First-principles data

harmonic transition-state theory on r2SCAN+rVV10//rev-vdW-DF2 predicts that the reaction Rh(EtCp)(cod)* → Rh(cod)* + (EtCp)* on Rh(111) precovered with 7.6 O per nm² (1.57 nm² cell, cod: 1,5-cyclooctadiene) (remark: the same calculation in rev-vdW-DF2 missed its lab check on clean surfaces' barriers; includes a transfer of charge that depends on the cell, and is probably overstated; the layer has a lower arrangement that the search missed; the layer rearranges into a higher form than its reference, and a lower one may exist; the search may have missed a lower arrangement of the layer; the saddle is mainly another motion than the bond's breaking; the slab's lower magnetic state isn't used; may be too fast, as any rise to the separated fragments isn't counted) has a log10 kf(200 °C) in s⁻¹ of 2.2, a log10 kf(300 °C) in s⁻¹ of 3.9 and a log10 kf(400 °C) in s⁻¹ of 5.1. harmonic transition-state theory on optB88-vdW//rev-vdW-DF2 predicts that Si₃H₈(ads) → SiH₃SiHSiH₃(ads) + H(ads) on MoSi₂(112) (tetragonal, Si termination, Br precoverage 6.5 nm⁻²) (1.24 nm² cell) (remark: the same calculation in rev-vdW-DF2 missed its lab check on clean surfaces' barriers; the surface itself rearranges; the layer has a lower arrangement that the search missed; the layer rearranges into a higher form than its reference, and a lower one may exist) has a log10 kf(200 °C) in s⁻¹ of -1.8, a log10 kf(300 °C) in s⁻¹ of 0.5 and a log10 kf(400 °C) in s⁻¹ of 2.2. harmonic transition-state theory on r2SCAN+rVV10//rev-vdW-DF2 gives F ligand detachment on Al-terminated Ni₂Al₃(101̄1) (Al(CH₃CH(CH₂)CH₃)F → Al(CH₃CH(CH₂)CH₃) + F, all species adsorbed) (remark: the same calculation in rev-vdW-DF2 missed its lab check on barriers) a log10 kf(200 °C) in s⁻¹ of 7.2, a log10 kf(300 °C) in s⁻¹ of 8.2, a log10 kf(400 °C) in s⁻¹ of 9.0 and a common logarithm of the rate constant of the back reaction in s⁻¹ per site, at 300 °C and unit coverages of 5.9. harmonic transition-state theory on optB88-vdW//rev-vdW-DF2 gives IrCl₃(a) → IrCl₂(a) + Cl(a) on the Ir(111) surface with a preadsorbed boron density of 21.3 atoms/nm² (1.03 nm² cell) (remark: the same calculation in rev-vdW-DF2 missed its lab check on clean surfaces' barriers; the surface itself rearranges; it may split as it lands; the barrier may be too high, as the path starts above the reactants' lowest state; the saddle has no imaginary mode on a rigid slab; the search may have missed a lower arrangement of the layer; may be too fast, as any rise to the separated fragments isn't counted) a log10 kf(200 °C) in s⁻¹ of 9.4, a log10 kf(300 °C) in s⁻¹ of 9.9 and a log10 kf(400 °C) in s⁻¹ of 10.3. harmonic transition-state theory on RPBE//rev-vdW-DF2 predicts that SiH₃SiH₂SiH₂* dissociation to SiH₂SiH₂* and SiH₃* on the mixed Ni/Si termination of NiSi(010) (b < a < c setting) (remark: an adsorbate has partly split) has a log10 kf(200 °C) in s⁻¹ of 7.9, a log10 kf(300 °C) in s⁻¹ of 8.7 and a log10 kf(400 °C) in s⁻¹ of 9.4. harmonic transition-state theory on RPBE//rev-vdW-DF2 predicts that the reaction Ru(CH2CHCHCH2)(PhEt)* → Ru(CH2CHCHCH)(PhEt)* + H* on Ru(0001) precovered with 3.8 NH per nm² (1.59 nm² cell, PhEt: ethylbenzene) (remark: a bond is so stretched that an adsorbate may be little more than its pieces; may be too fast, as any rise to the separated fragments isn't counted; the reactant is unbound in this method, so this means little) has a log10 kf(200 °C) in s⁻¹ of 6.5, a log10 kf(300 °C) in s⁻¹ of 7.5 and a log10 kf(400 °C) in s⁻¹ of 8.3. harmonic transition-state theory on rev-vdW-DF2 predicts that H₂O* → OH* + H* on Mo(321) precovered with 3.0 (CH₃)₃CN/nm² (1.67 nm² cell) (remark: this method missed its lab check on clean surfaces' barriers; the layer rearranges into a lower form than its reference; the layer has a lower arrangement that the search missed; counts from the reactant's rearranged layer; the top may be too high, as its layer is in a higher form than the reactant's; the search may have missed a lower arrangement of the layer) has a log10 kf(200 °C) in s⁻¹ of 10.5, a log10 kf(300 °C) in s⁻¹ of 10.9 and a log10 kf(400 °C) in s⁻¹ of 11.2. harmonic transition-state theory on rev-vdW-DF2 gives the reaction Al(N(CH3)2)3* + Ni(tmeda)Cl2* → Al(N(CH3)2)3Cl* + Ni(tmeda)Cl* on Al-terminated NiAl(100) (tmeda: tetramethylethylenediamine) (remark: this method missed its lab check on barriers; a much lower path may exist) a log10 of the forward rate constant in site⁻¹ s⁻¹ at 200 °C and unit coverages of -9.5, a log10 of the forward rate constant in site⁻¹ s⁻¹ at 300 °C and unit coverages of -5.3, a log10 of the forward rate constant in site⁻¹ s⁻¹ at 400 °C and unit coverages of -2.4 and a common logarithm of the rate constant of the back reaction in s⁻¹ per site, at 300 °C and unit coverages of -3.7. harmonic transition-state theory on RPBE//rev-vdW-DF2 gives the step AlH₃I* + Cu* -> AlH₂I* + CuH* over Al/Cu-terminated η2-CuAl(001), axes b < c < a (remark: the saddle is only one stage's, and another may be higher; DFT didn't follow the whole path) a log10 of the forward rate constant in site⁻¹ s⁻¹ at 200 °C and unit coverages of 6.5, a log10 of the forward rate constant in site⁻¹ s⁻¹ at 300 °C and unit coverages of 7.7, a log10 of the forward rate constant in site⁻¹ s⁻¹ at 400 °C and unit coverages of 8.6 and a common logarithm of the rate constant of the back reaction in s⁻¹ per site, at 300 °C and unit coverages of 4.5. harmonic transition-state theory on rev-vdW-DF2 predicts that Si₃H₈* splitting into SiH₃SiH₂* and SiH₃* on the (112) facet of tetragonal WSi₂, Si-terminated, with 4.0 N(CH₃)₂ per nm² preadsorbed (1.24 nm² cell) (remark: this method missed its lab check on clean surfaces' barriers) has a log10 kf(200 °C) in s⁻¹ of -8.0, a log10 kf(300 °C) in s⁻¹ of -4.7, a log10 kf(400 °C) in s⁻¹ of -2.5, a common logarithm of the rate constant of the back reaction in s⁻¹ per site, at 300 °C and unit coverages of -8.0 and a log₁₀ of the reaction probability per gas-surface collision at 300 °C, without blocking by the layer of -17.9. harmonic transition-state theory on rev-vdW-DF2 gives the reaction cyclo[C(CHCH)CHCHCHCH]* → cyclo[C(CHC)CHCHCHCH]* + H* on Al/Ru-terminated RuAl(110) (remark: this method missed its lab check on barriers) a log10 kf(200 °C) in s⁻¹ of 8.2, a log10 kf(300 °C) in s⁻¹ of 9.0, a log10 kf(400 °C) in s⁻¹ of 9.7 and a common logarithm of the rate constant of the back reaction in s⁻¹ per site, at 300 °C and unit coverages of 7.1. harmonic transition-state theory on rev-vdW-DF2 predicts that SiH₃Cl* → SiH₃* + Cl* on CoSi(100) (Co/Si-terminated) with 1.3 nm⁻² of preadsorbed N,N'-diisopropylacetamidinate (1.56 nm² cell, iPr-amd: N,N'-diisopropylacetamidinate) (remark: this method missed its lab check on clean surfaces' barriers; it may split as it lands; the barrier may be too high, as the path starts above the reactants' lowest state) has a log10 kf(200 °C) in s⁻¹ of 6.6, a log10 kf(300 °C) in s⁻¹ of 7.7 and a log10 kf(400 °C) in s⁻¹ of 8.5. harmonic transition-state theory on RPBE//rev-vdW-DF2 gives the reaction TiCpCl3* → TiCl3* + (Cp)* on Si-terminated C54-TiSi2(111) precovered with 3.3 (Cp) per nm² (1.82 nm² cell) (remark: only an estimate, as no saddle converged; may be too fast, as any rise to the separated fragments isn't counted; the reactant is unbound in this method, so this means little) a log10 kf(200 °C) in s⁻¹ of -15.3, a log10 kf(300 °C) in s⁻¹ of -10.2 and a log10 kf(400 °C) in s⁻¹ of -6.6. harmonic transition-state theory on rev-vdW-DF2 gives the reaction Hf(NH2)Cp2Cl2* → Hf(HCl)Cp2(NH)Cl* on Hf/N-terminated HfN(100) (remark: this method missed its lab check on barriers; an adsorbate's ring lies on the surface, and has nearly left its metal; the path's real top is probably higher; only an estimate, as no saddle converged) a log10 kf(200 °C) in s⁻¹ of -13.1, a log10 kf(300 °C) in s⁻¹ of -8.5, a log10 kf(400 °C) in s⁻¹ of -5.3 and a base-10 logarithm of the reverse reaction rate constant in s⁻¹ at 300 °C of 2.1. harmonic transition-state theory on optB88-vdW//rev-vdW-DF2 gives O loss from MoO₂Cl₂* to give MoOCl₂* and O* on the Si-terminated (110) facet of Mo₃Si already carrying 8.9 Si adatoms per nm² (1.35 nm² cell) (remark: the same calculation in rev-vdW-DF2 missed its lab check on clean surfaces' barriers; an adsorbed state may be short-lived; may be too fast, as any rise to the separated fragments isn't counted) a log10 kf(200 °C) in s⁻¹ of 8.3, a log10 kf(300 °C) in s⁻¹ of 9.1 and a log10 kf(400 °C) in s⁻¹ of 9.6. harmonic transition-state theory on optB88-vdW//rev-vdW-DF2 predicts that *CH₃C(CH₂)O + *O → *CH₃C(CH)O + *OH on W(110) (remark: the same calculation in rev-vdW-DF2 missed its lab check on barriers) has a log10 of the forward rate constant in site⁻¹ s⁻¹ at 200 °C and unit coverages of -0.5, a log10 of the forward rate constant in site⁻¹ s⁻¹ at 300 °C and unit coverages of 1.9, a log10 of the forward rate constant in site⁻¹ s⁻¹ at 400 °C and unit coverages of 3.5 and a common logarithm of the rate constant of the back reaction in s⁻¹ per site, at 300 °C and unit coverages of 8.3. harmonic transition-state theory on optB88-vdW//rev-vdW-DF2 gives the reaction SiH3CH3* → CH3* + SiH3* on Ru/Si-terminated CsCl-type RuSi(110) precovered with 8.2 CH3 per nm² (0.97 nm² cell) (remark: the same calculation in rev-vdW-DF2 missed its lab check on clean surfaces' barriers; the surface itself rearranges; the layer rearranges into a higher form than its reference, and a lower one may exist; the saddle has no imaginary mode on a rigid slab; the saddle is mainly another motion than the bond's breaking) a log10 kf(200 °C) in s⁻¹ of -11.3, a log10 kf(300 °C) in s⁻¹ of -7.2, a log10 kf(400 °C) in s⁻¹ of -4.4 and a common logarithm of the rate constant of the back reaction in s⁻¹ per site, at 300 °C and unit coverages of 2.7. harmonic transition-state theory on rev-vdW-DF2 predicts that the reaction Co(CH₂CHCH₂)(CO)₃* → Co(CO)₃* + CH₂CHCH₂* on Si-terminated CoSi₂(111) precovered with 5.4 CH₃ per nm² (1.49 nm² cell) (remark: this method missed its lab check on clean surfaces' barriers; the surface itself rearranges; the barrier may be far too high, as the path may not begin at the reactant's lowest pose; a lower path may have been missed; may be too fast, as any rise to the separated fragments isn't counted) has a log10 kf(200 °C) in s⁻¹ of -6.1, a log10 kf(300 °C) in s⁻¹ of -2.2 and a log10 kf(400 °C) in s⁻¹ of 0.6. harmonic transition-state theory on rev-vdW-DF2 gives the reaction Rh(CH2CHCH2)(CO)2* → Rh(CO)2* + CH2CHCH2* on Si-terminated MnP-type RhSi(011) (axes b < a < c) precovered with 12.6 H per nm² (1.58 nm² cell) (remark: this method missed its lab check on clean surfaces' barriers; the layer rearranges into a higher form than its reference, and a lower one may exist; the surface itself rearranges; only an estimate, as no saddle converged; may be too fast, as any rise to the separated fragments isn't counted) a log10 kf(200 °C) in s⁻¹ of 8.8, a log10 kf(300 °C) in s⁻¹ of 9.8 and a log10 kf(400 °C) in s⁻¹ of 10.4.